Calculated properties

crystal	space group	theory	result
Ti2AuB2	Cmmm	r2SCAN meta-GGA	resistivity times mean free path along worst axis 16.7 ×10⁻¹⁶ Ω m²
Ir$_{2}$NbTaLa	I$\bar{4}$m2	r2SCAN meta-GGA	field gradient Vzz (La) 4.80 ×10²¹ V/m²; field gradient's asymmetry (La) 0.00; quadrupole coupling size (La) 23.9 MHz; highest NQR line (La) 5.13 MHz; field gradient Vzz (Ta) 17.7 ×10²¹ V/m²; field gradient's asymmetry (Ta) 0.00